Simulation summary

Within DFT (r2SCAN), La2RhAu2 (space group C2/m) is found to have a states at Fermi level with spin-orbit coupling of 0.61 per eV per atom.

Sr2ErReO6 (space group Fm-3m) was studied in DFT (r2SCAN) (remark: 4f levels left out), where its states at Fermi level with spin-orbit coupling equals 0.21 per eV per atom.